Computed values

crystal, space group, functional, result
tetragonal CsCaHF2, P4/mmm, r²SCAN, in-plane electron effective mass m*ab 0.72 m₀; effective electron mass in the c direction 1.1 m₀
tetragonal CrPd4PtP, P4/mmm, r²SCAN, ε′(633 nm) -0.69; imaginary part of the dielectric function at 633 nm 29
PaI3Cl, C2/m, r2SCAN+rVV10, NN Pa–Cl separation 2.75 Å; NN Pa–I separation 2.93 Å
trigonal Rb2SeF6, P-3m1, r²SCAN, calculated direct gap Eg^dir 4.76 eV
orthorhombic La3NiRh2In2Sn, Amm2, r²SCAN, La 5d orbital occupancy per atom 2.2; La 5d-band center vs. EF (occupied states) -2.27 eV; La 4f orbital occupancy per atom 0.2; La 4f-band center vs. EF (occupied states) -1.53 eV; Ni 3d orbital occupancy per atom 8.9; Ni 3d-band center vs. EF (occupied states) -1.62 eV
monoclinic Ni4Rh3, C2/m, r²SCAN, cell volume per atom 12.2 Å³ per atom
Sr2Ir2Zn3Ga, Cm, r²SCAN, small-sphere absorption in water over the 400–700 nm range 19 μm²/μm³; small-sphere absorption in water over the 700–1350 nm range 6.6 μm²/μm³
MgZr2N, R3m, r²SCAN, Zr 4d orbital occupancy per atom 2.9; Zr 4d-band center vs. EF (occupied states) -2.26 eV; N 2p orbital occupancy per atom 4.0; N 2p-band center vs. EF (occupied states) -5.34 eV
tetragonal Pt4Zn, I4/m, r²SCAN, ωp 3.29 eV; √⟨v_F²⟩ 2.48 ×10⁵ m/s; λ × ρ0 14.8 ×10⁻¹⁶ Ω m²; lowest Drude plasma frequency 3.12 eV; max. plasma freq. 3.37 eV; product of bulk resistivity and mean free path (ρ0λ) along the optimal axis 13.9 ×10⁻¹⁶ Ω m²
CdPdO3, R-3, r²SCAN, CBM effective mass 1.70 m₀
Zr3FeAl3Sn2, P-62m, r²SCAN, principal EFG component Vzz at the Zr site -3.43 ×10²¹ V/m²; ηQ(Zr) 0.12; modulus of the zirconium nuclear quadrupole coupling e²Qq/h 14.6 MHz; max. NQR freq. (Zr) 4.36 MHz; principal EFG component Vzz at the Fe site 2.22 ×10²¹ V/m²; ηQ(Fe) 0.00
tetragonal V4MoSb4, I4/m, r²SCAN, mean atomic spin moment of vanadium including its induced spin density 1.25 μB